Compound; Symmetry; Case; Theory; Remark; Workfunction [eV]
PtV3N; C2/m; (1 0 0) slab, thickness t = 17.6 Å; r2SCAN; -; 4.91
ordered Ba0.5Ca0.5F; R-3m; (10-10) slab, thickness t = 7.5 Å; r2SCAN; -; 2.46
AgCrTi2; P4/mmm; (1 1 0) slab, thickness t = 8.5 Å; LDA; -; 4.46
Ag8Pd3; C2/m; (0 0 1) slab, thickness t = 9.8 Å; r2SCAN; -; 4.35
FeMo2Ta3; P4/mmm; (1 1 0) slab, thickness t = 8.9 Å; HSE06; doubtful; 4.75
RhMnTe; -; (110)-oriented film, roughly 11 angstroms thick, using the ordered phase's crystallographic axes, outermost manganese atoms replaced by cadmium; optB88-vdW; -; 4.38
Pd2Ta; I4/mmm; (0 0 1) slab, thickness t = 12.5 Å; r2SCAN; -; 5.11
CdBiSb; P3m1; (11-20) surface, 8.5 Å film; PBEsol; -; 4.25
Cu3Si; P63/mmc; (0001) slab, thickness t = 6.1 Å; BEEF-vdW; doubtful; 5.04
In2MgSr3; P4/mmm; (1 1 0) slab, thickness t = 8.6 Å; vdW-DF-cx; -; 2.31
B19 PdTi; Pmma; (1 0 0) slab, thickness t = 9.1 Å; HSE06; -; 4.06
SnNi2LaP; P4/nmm; (1 0 0) slab, thickness t = 6.4 Å; HSE06; -; 3.44
Ce4N2Se3; C2/c; (1 1 0) slab, thickness t = 7.8 Å; PBEsol; -; 3.10
Nb2HfSe6; -; two-dimensional (2D) nanosheet; vdW-DF3-opt2; -; 5.37
AuPt2Ca3; Cmmm; (1 0 0) slab, thickness t = 9.8 Å; v2-sregTM; -; 2.90
MnS2; -; V_S^× in a sheet, 36-atom supercell; mBEEF; doubtful; 6.05
AlPd4Sc5; P4/mmm; (1 1 0) slab, thickness t = 9.3 Å; HSE06; -; 3.61
In2PdLa; Cmcm; (0 0 1) slab, thickness t = 14.9 Å; PBEsol; -; 3.95
AlFe2; I41/amd; (1 1 0) slab, thickness t = 3.8 Å; PBEsol; -; 4.19
ordered ZrSe0.5Te1.5; Pm; two-dimensional (2D) nanosheet, thickness of 2 layers; LDA; doubtful; 5.17
Pt4V; I4/m; (1 0 1) slab, thickness t = 9.8 Å; BEEF-vdW; -; 5.34
Al2NiSc; Cmcm; (0 0 1) slab, thickness t = 10.0 Å; GAM; -; 3.85
ordered Ag2Te0.5Se2.5; I4/m; (1 1 0) slab, thickness t = 18.5 Å; optB88-vdW; -; 4.97
NiAu2In; I4/mmm; (100) surface, 8.1 Å film; LDA; -; 4.82
VCl3; P-31m; two-dimensional (2D) nanosheet, thickness of 2 layers; PBEsol+SOC; -; 5.86
Nb2ZrN; P4/nmm; (1 0 1) slab, thickness t = 9.4 Å; HSE06; -; 3.72
MoTa3; -; (001)-oriented film, approx. thickness: 11 Å, orientation: {332} (parent cubic basis), substitution: Hf for outermost Ta; HISS; -; 3.52
PdFeTe2; P-3m1; (11-20) surface, 8.0 Å film; PBEsol; -; 4.37
Al5Ga; P-3m1; (10-10) slab, thickness t = 4.9 Å; HLE17; -; 4.87
Al3Ni2Mn; -; (110)-oriented film, slab thickness of about 8 Å; LDA; -; 4.88
Cu4Pd5; I4/mmm; (1 0 1) slab, thickness t = 6.7 Å; r2SCAN; -; 4.89
NiNbAs; Pnma; (1 0 0) slab, thickness t = 12.5 Å; r2SCAN; -; 4.94